Simulation summary

Q: What does DFT-PBEsol give for random substitution of nickel by platinum in NiAl in Pm3̄m, No. 221 (c = 25.0/100 per lattice site, or 50% relative to Ni sites only)?
A: The typical nearest-neighbor distance d(Ni–Ni) is 2.92 Å, the typical nearest-neighbor distance from Ni to Pt is 2.90 Å, the typical nearest-neighbor distance from Ni to Al is 2.49 Å, the typical nearest-neighbor distance d(Pt–Pt) is 2.95 Å, the typical nearest-neighbor distance from Pt to Al is 2.56 Å and the typical nearest-neighbor distance d(Al–Al) is 2.83 Å.